{"formula": "KSb", "sg": "P21/c, no. 14", "case": "geometry: r2SCAN-rVV10", "observed": "band gap 0.9 eV", "xc": "DD-r2SCANH with spin-orbit coupling", "calculated E_g [eV]": 1.48}